wurtzite-structure ZnO with 8.33% of its cation sites occupied by Be, (0001) film at +3% biaxial strain, one quasi-random Zn44Be4O48 cell
functional: r²SCAN+rVV10
mean in-plane Born effective charge of Zn (plane normal to c): 2.10 e
mean Z*_33 of Zn (3 ∥ c): 2.13 e
mean in-plane Born effective charge of Be (plane normal to c): 2.00 e
mean Z*_33 of Be (3 ∥ c): 1.96 e
mean in-plane Born effective charge of O (plane normal to c): -2.10 e
mean Z*_33 of O (3 ∥ c): -2.11 e